First-principles data

dissociation of H from adsorbed BH2OC(CF3)(CHC(CF3)(O)), leaving BHOC(CF3)(CHC(CF3)(O))* with H* also adsorbed, at Ir(100) by optB88-vdW//rev-vdW-DF2 (remark: not checked against measurements; a lower, chelated state may have been missed) -> ΔE of reaction with adsorbates at infinite separation -1.46 eV
low quartz (silica), copper interstitial paired with germanium replacing silicon (Cu_i–Ge_Si), charge +1, atom: O with 1 Si at 1.66 Å, 1 Ge at 1.79 Å and 1 Cu at 1.92 Å, 1.8 Å from the defect by PBEsol ΔSCF on r2SCAN geometries (remark: such values missed their lab check) -> O 1s core-level shift relative to the perfect crystal 1.55 eV
zinc-blende Si0.5Ge0.5, hydrogen interstitial paired with a germanium monovacancy (H_i–V_Ge), ordered alloy, total magnetic moment 1 μB for q = 0 and 0 μB for q = -1 by HISS (remark: the same atoms are lower as another defect; the spin is unsure) -> mass-weighted displacement ΔQ between charge states 0 and -1 5.58 amu^½ Å, max. atomic displacement, 0/-1 0.50 Å
tellurium-doped BP (F-43m) with a dopant concentration of 6.7×10²⁰ atoms/cm³ (1.56% of the phosphorus replaced), non-SOC calculation, ordered array of neutral impurities, host at its undoped r2SCAN lattice constants by HSE06 on r2SCAN geometries (remark: not checked against measurements) -> Fermi level relative to the conduction band minimum in the rigid-band model of the undoped host with the same number of electrons 0.200 eV, density of states at the Fermi energy for a rigid-band model of the pristine host with equal electron density 5.2e+21 per eV per cm³
4H-SiC (P63mc), Ge on Si's site next to a vacancy of Si, on the quasi-cubic site of Si and the quasi-cubic site of Si, net spin 2 μB at charge -2 and 1 μB at charge -3 by HSE (remark: the spin is unsure; the pair isn't bound at some charges) -> mass-weighted displacement ΔQ between charge states -2 and -3 0.71 amu^½ Å, max. atomic displacement, -2/-3 0.07 Å
2H-molybdenum disulfide (#194), nitrogen replacing sulfur paired with chlorine replacing sulfur (N_S–Cl_S), 2H structure, cell fixed at measured values, net charge 0, local symmetry C_3v by r²SCAN -> ⟨d(N–Mo)⟩ over 3 Mo neighbors of the defect N 1.992 Å, net integrated spin magnetization 0 Bohr magnetons
tetragonal hafnium silicate (#141), titanium replacing hafnium paired with lanthanum replacing hafnium (Ti_Hf–La_Hf), charge +1, spin 1, about C1 symmetry, nucleus: La with 8 O at 2.31 to 2.46 Å, part of the defect, 4.83 Å from the atom with the most spin by HSE (remark: the isotropic part lacks core polarization) -> smallest-magnitude principal value of the ¹³⁹La hyperfine tensor 4.32 MHz, middle eigenvalue of the ¹³⁹La hyperfine interaction tensor (ordered by absolute value) 14.0 MHz, largest-magnitude principal value of the ¹³⁹La hyperfine tensor 16.2 MHz
the reaction H2* → 2 H* on Al/Co-terminated CoAl(110) precovered with 7.7 Cl per nm², 0.91 nm² cell by harmonic transition-state theory on r2SCAN+rVV10//rev-vdW-DF2 (remark: the same calculation in rev-vdW-DF2 missed its lab check on clean surfaces' barriers; it may split as it lands; the program warned about an electronic state; the slab's lower magnetic state isn't used) -> log10 kf(200 °C) in s⁻¹ -1.3, log10 kf(300 °C) in s⁻¹ 0.6, log10 kf(400 °C) in s⁻¹ 1.9